Calculations on SrAg2RuF8 in No. 10 with hybrid DFT (HSE06) yield a calculated VBM–CBM gap of 2.3 eV.
Calculations on NaAgAl2S4 in No. 121 with r2SCAN shifted to the HSE06 gap yield a refractive index in the long-wavelength limit of 2.12, a high-frequency dielectric constant of 4.48, a real refractive index (589 nm) of 2.19, a zero-frequency electronic birefringence Δn(0) of 0.068, a Δn at 589 nm of 0.076 and an Abbe coefficient of 20.
Calculations on TiTa3Nb3 in No. 11 with DFT (r2SCAN) yield a mean Bader charge on titanium atoms of 0.99 e, a mean Bader charge on tantalum atoms of -0.21 e and a mean Bader charge on niobium atoms of -0.12 e.
With DFT (r2SCAN), we obtain for La3SbO7 in No. 2 a formation enthalpy of -3.1 eV/atom.
Calculations on Sc3CoCu in No. 69 with DFT (r2SCAN) yield a bulk resistivity times mean free path along the axis where the product is largest of 28.5 ×10⁻¹⁶ Ω m².
Calculations on C11H14O8 in No. 4 with r2SCAN+rVV10 yield a mean Bader charge on carbon atoms of 0.75 e, a mean Bader charge on hydrogen atoms of 0.07 e and a mean Bader charge on oxygen atoms of -1.16 e.
Calculations on TlTcH2Cl8 in No. 12 with r2SCAN+rVV10 yield a formation enthalpy of -0.9 eV/atom.
Calculations on Cs3RbCu2F9 in No. 164 with DFT (r2SCAN) yield an electron effective mass in the ab plane of 38 m0.